PBEsol gives columbite Nb₂MgO₆ (sheared by +1.5% between the [100] and [010] axes) a directionally averaged hole effective mass (harmonic mean) of 2.086 mₑ, an energy difference ΔE with respect to the unstrained lattice of 0.548 meV/atom and a tangential stress of 1.036 GPa. PBE gives ScAuI₄ (#12) (remark: doubtful: the gap is so narrow that the bands may be inverted) a directionally averaged hole effective mass (harmonic mean) of 0.584 mₑ. PBEsol predicts that orthorhombic Ag2SO4 (Fddd) (-3% biaxial strain in the (100) plane, other dimensions held) has a directionally averaged hole effective mass (harmonic mean) of 1.117 mₑ, an energy difference ΔE with respect to the unstrained lattice of 16.46 meV/atom and an average in-plane normal stress (+ tensile, − compressive) of -6.570 GPa. As measured, unstrained ZnTe (F-43m) has a hole mass of 0.68 m_e. WC gives cubic ZnTe (+2.4% biaxial strain parallel to (001)) a directionally averaged hole effective mass (harmonic mean) of 0.143 mₑ. vdW-DF-cx gives Zn₃CdMg₂O₆ (#8) (-2.25% [001] uniaxial strain) a directionally averaged hole effective mass (harmonic mean) of 0.753 mₑ, an energy difference ΔE with respect to the unstrained lattice of 1.873 meV/atom and an axial stress under uniaxial loading (tensile positive) of -2.048 GPa. mBJ gives Al₃InN₄ (#8) (remark: doubtful) a directionally averaged hole effective mass (harmonic mean) of 1.112 mₑ. TPSS predicts that NbTaAg₂O₆ (#146) (+2.4% biaxial strain parallel to (0001)) has a directionally averaged hole effective mass (harmonic mean) of 2.191 mₑ. GFN1-xTB (tight binding) gives wurtzite BP (-1% biaxial strain parallel to (0001)) a directionally averaged hole effective mass (harmonic mean) of 0.301 mₑ, an energy difference ΔE with respect to the unstrained lattice of 3.282 meV/atom and an average in-plane normal stress (+ tensile, − compressive) of -4.477 GPa. PBEsol gives GaInO₃ (#155) (+1% biaxial strain parallel to (0001)) (remark: doubtful) a directionally averaged hole effective mass (harmonic mean) of 2.012 mₑ. PBEsol predicts that GaSr₆N₅ (#193) (+2% biaxial strain parallel to (0001)) has a directionally averaged hole effective mass (harmonic mean) of 2.270 mₑ, an energy difference ΔE with respect to the unstrained lattice of 7.725 meV/atom and an average in-plane normal stress (+ tensile, − compressive) of 3.025 GPa. GFN1-xTB (tight binding) gives Mo₂WS₄Se₂ (#156) (+1.5% [11̄00] uniaxial strain) (remark: doubtful: it relaxed to a cell whose proportions differ from the given one's by over 8%) a directionally averaged hole effective mass (harmonic mean) of 0.694 mₑ, an energy difference ΔE with respect to the unstrained lattice of 1.852 meV/atom and an axial stress under uniaxial loading (tensile positive) of 2.173 GPa. PBEsol predicts that HfSnO₂S (#123) (at a pressure of 2 GPa) has a directionally averaged hole effective mass (harmonic mean) of 0.107 mₑ. r2SCAN gives Al₃YN₄ (#221) a directionally averaged hole effective mass (harmonic mean) of 0.437 mₑ. SCAN predicts that SnHfS₄ (#74) has a directionally averaged hole effective mass (harmonic mean) of 0.736 mₑ. PBEsol gives Ta₂O₅ (#65) (-0.5% biaxial strain parallel to (001)) a directionally averaged hole effective mass (harmonic mean) of 2.147 mₑ, an energy difference ΔE with respect to the unstrained lattice of 1.477 meV/atom and an average in-plane normal stress (+ tensile, − compressive) of -3.075 GPa. SCAN gives Zr₂ScKO₆ (#38) a directionally averaged hole effective mass (harmonic mean) of 1.800 mₑ.